NaF (100) on top of Gd2Ti2O7 (100) was studied in r2SCAN+rVV10, where its interface separation energy equals 0.447 J/m2, its shortest film–substrate distance equals 2.13 Å and its interfacial dipole energy equals -1.49 eV.